DFT results

formula, symmetry, case, functional, remark, result
tetragonal Mg₅Ni(110) surface, #123, 6.6 Å film, optB88-vdW, doubtful, electronic DOS in a window of about ±0.2 eV centered on the Fermi energy 0.527 states/eV per atom
tetragonal Ti₂CoZn(110) surface, #123, 10.6 Å film, r²SCAN+rVV10, -, magnetization M 0.2 Bohr magnetons per atom
tetragonal W₂Mo(100) surface, #139, 11.0 Å film, r2SCAN, -, electron work function 4.0 eV
monoclinic CdAl₄Sb₄Se, #8, -, B1WC, -, calculated band gap 1.5 eV
monoclinic Y₂RhSi₂, #12, "Pt substitutional on Rh, 1 in 6", r²SCAN+SOC, doubtful: it includes the strain energy of another functional's geometry, substitution energy -0.3 eV
orthorhombic PtZn₃, #59, "Co substitutional on Pt, 1 in 8", r²SCAN+rVV10, -, electronic DOS in a window of about ±0.4 eV centered on the Fermi energy 0.294 states/eV per atom
Sc2Pt2In, P4/mbm, "(101) surface, 12.1 Å film", r2SCAN, -, surface energy per unit area 1.5 J/m^2
Ga2AlN2As, Imm2, -, HSE06, -, electronic DOS in a window of about ±0.4 eV centered on the Fermi energy 0.053 states/eV per atom
CsHSe, P21/m, "(100) surface, 9.5 Å film", N12-SX, -, ionization potential 4.6 eV
orthorhombic Mn₂CoAl₂B₂(100) surface, #65, 7.1 Å film, r²SCAN+rVV10, -, electronic DOS in a window of about ±0.2 eV centered on the Fermi energy 0.473 states/eV per atom; spin polarization around the Fermi energy -11.42 %; maximum spin magnetic moment on a single atom 3.322 μB
tetragonal CsNa₂TaS₄, #121, "Pb substitutional on Na, 1 in 8", r2SCAN, -, net magnetic moment of the simulation cell (spin only) 1 μB; maximum spin magnetic moment on a single atom 0.303 μB
rhombohedral ZnPbF₆, #148, "Au substitutional on Zn, 1 in 4", r2SCAN, -, net magnetic moment of the simulation cell (spin only) 1 μB; maximum spin magnetic moment on a single atom 0.678 μB
tetragonal CrNi₃, #123, "Co substitutional on Ni (next to 12 Ni), 1 in 27", MACE-MPA-0 (machine-learned potential), -, substitution energy 0.1 eV
orthorhombic Cs₂Ag₄BrCl₅, #38, -, HSE06@PBE, -, calculated band gap 3.6 eV
Pt5Ag, Cmmm, "(100) surface, 7.9 Å film", HSE06, doubtful: it includes the strain energy of another functional's geometry, surface energy per unit area 1.8 J/m^2
Pb3SSe2, P-1, "neutral Pb vacancy (site 1 of 4), 24-atom cell, from the pure elements", PBEsol, -, E_form 2.2 eV